DFT results

Compound & Space group & Functional & Shear modulus [GPa] & Young's modulus [GPa] \\
\hline
Cs$_{2}$NaGdHF$_{5}$ & Amm2 & DFT (r2SCAN) & 19 & 47 \\